{"compound": "gaseous TiCl(NH3)", "system": "name: amminechlorotitanium", "method": "ωB97M-V//ωB97X-D3(BJ)", "remark": "not checked against measurements; spin-contaminated", "anion vertical detachment energy [eV]": 0.67}
{"compound": "Hf(OMe)4 adsorbed on hydroxylated monoclinic HfO2(-111), with 2.3 terminal OH and 2.3 bridging OH per nm²", "system": "coverage 0.76 per nm², intact", "method": "r²SCAN+rVV10", "remark": "a bond of the surface opens", "deformation energy of the surface [eV]": 2.57, "deformation energy of the adsorbate [eV]": 3.65, "interaction energy of the deformed adsorbate and surface [eV]": -10.49, "nonlocal dispersion term of the adsorption energy [eV]": -0.83}
{"compound": "freestanding Hf0.5Zr0.5O2 membrane with (112) faces and 8 cation layers, derived from the tetragonal P42/nmc polymorph", "system": "alternating Hf/Zr planes, NH replacing O at a coverage of 3 per 37 Å² per side, indexed to a 3.6 × 3.6 × 5.2 Å cell", "method": "HSE06 on r²SCAN+rVV10 geometries", "remark": "not checked against measurements", "surface energy (mean of both faces, relative to the crystal and free NH3 and H2O at 0 K) [J/m²]": 2.64, "energy relative to the bulk monoclinic (P21/c) phase and free NH3 and H2O at 0 K [meV per cation]": 880.4, "energy of the crystal that it was cut from relative to the bulk monoclinic (P21/c) phase [meV per cation]": 124.8}
{"compound": "amorphous SiO2 with 4.1 OH/nm²", "system": "reaction [C7H17NO2Si]H* + MoCl5 → [C7H17NO2Si]MoCl4* + HCl at a full inhibitor layer of (3-aminopropyl)triethoxysilane (bound by APTES + H* → SiC7H18NO2* + C2H6O; 1.4 per nm²), less one molecule per cell,, 1.45 nm² surface unit cell", "method": "r²SCAN+rVV10", "remark": "an unconfirmed saddle; one patch of a glass that a learned potential made; the slab has a lower form", "reacting H-Cl distance at the transition state [Å]": 1.41, "reacting Mo-N distance at the transition state [Å]": 2.00, "reacting N-H distance at the transition state [Å]": 1.54, "reacting Mo-Cl distance at the transition state [Å]": 2.78}
{"compound": "aqueous conversion of [Ru(OH)3(H2O)3]⁺ (octahedral, triplet) to [Ru(OH)3(H2O)2]⁺ (trigonal bipyramidal, singlet)", "system": "mass-balanced with liquid-phase water", "method": "LC-ωPBE-D3(BJ)/SMD//B3LYP-D4 with no outer waters", "remark": "not checked against measurements", "standard Gibbs energy change at 25 °C [kJ/mol]": -4.1}
{"compound": "P substituting for Al at the coincidence interface of Al3Sc(111) with two sheets of graphene", "system": "one solute atom per 0.87 nm², matched at 3:16 surface cells, rotated by 30°, graphene strained by 1.8% and 1.8%", "method": "rev-vdW-DF2", "remark": "the same calculation in r2SCAN missed its lab check; an idealized interface, with no sites tried inside the graphene", "Rice-Wang change in the work of separation per solute atom (negative if embrittling) (solute on the Al3Sc fracture surface) [eV]": 0.00}
{"compound": "GeO⁻ + F dissociation channel of electron attachment to an isolated GeOF molecule", "method": "ωB97M-V//ωB97X-D3(BJ)", "remark": "not checked against measurements", "thermochemical threshold energy at 0 K [eV]": 2.38}
{"compound": "a-SiO2 with OH:Si = 1:6 (Si36O75H6 cell)", "system": "one HF molecule, in the ring of 9 Si and 9 O forming one cell's limiting constriction, whose centre lies 2.14 Å from the nearest atom of the undistorted network, shortest contact 1.54 Å for H···O", "method": "rev-vdW-DF2 on r²SCAN+rVV10 geometries", "remark": "not checked against measurements; the glass is a bond-switching model", "barrier to permeation (highest point of the easiest path through the glass, relative to the free gas) [eV]": 0.43, "barrier to diffusion (highest point of the easiest path through the glass, relative to the lowest site) [eV]": 0.91}